DFT (PBEsol) predicts that interstitial O at the Σ11 (113)[1-10] symmetric tilt grain boundary in L12 Al3Sc (one solute atom per 1.11 nm²) (remark: not checked against measurements) has an interstitial segregation energy from bulk Al3Sc at the lowest-energy segregation site (negative if exothermic) of -1.04 eV.